r2SCAN+rVV10//rev-vdW-DF2 run on reaction cyclo[CH2CH2CH2CH2CHCH]* → cyclo[CH2CH2CH2CHCHCH]* + H* on Si-terminated TiSi(210) (axes b < c < a) (remark: the same calculation in rev-vdW-DF2 missed its lab check) finished: energy barrier for the surface reaction from the adsorbed initial state = 0.71 eV, transition-state energy relative to the gas-phase reactant = -0.16 eV